r²SCAN+rVV10 run on 1T-HfS2 (P-3m1), Sn_{S} center (remark: this charge state isn't settled) finished: Bader charge of the Sn atom (defect charge +4) = 1.11 e, Bader charge of the Sn atom (defect charge 0) = -0.18 e, Bader charge of the Sn atom (defect charge -1) = -0.36 e, Bader charge of the Sn atom (defect charge -2) = -0.51 e
r²SCAN+rVV10 run on Zr(NMe2)4 adsorbed on Si(100)-(2×1), with one Cl on each dimer atom, coverage 0.85 × 10¹⁴ cm⁻², molecular state (remark: the gap nearly closes, so it's sensitive to the cell and method; at best metastable, as a reacted form is lower in r2SCAN+rVV10) finished: net Bader charge on the adsorbate = 0.04 e, vacuum level shift on adsorption = -0.11 eV
r²SCAN+rVV10 run on perovskite-type SrTiO3 in which magnesium replaces 1 of the titanium atoms and lanthanum replaces 2 of the strontium atoms in 8 formula units, most favorable arrangement found, P1 symmetry, no external stress (remark: not checked against measurements) finished: mean bond length of Mg = 2.029 Å, shortest bond of Mg = 2.022 Å, effective coordination number of Mg = 6, largest displacement of Mg from its ideal site = 0.03 Å, largest displacement of O from its ideal site = 0.34 Å
r²SCAN run on S at the coincidence interface of Cu(111) with N-terminated WC-type TaN(0001), one solute atom per 0.66 nm², matched at 4:3 surface cells, rotated by 30°, TaN strained by -0.6% and -0.6% (remark: this method missed its lab check; an idealized interface, with no sites tried inside the TaN; the fracture surfaces are metastable; the host has moments that may be an artifact) finished: Rice-Wang change in the work of separation per solute atom (negative if embrittling) (solute on the TaN fracture surface) = -2.10 eV, change in the work of separation per area (solute on the TaN fracture surface) = -0.51 J/m²